Rb3NbS4 in I-43m was studied in r2SCAN+rVV10, where its formation energy equals -1.4 eV per atom. Within r2SCAN, GdPb2LiS4 in I4/mmm, #139 is found to have a formation energy of -1.3 eV per atom.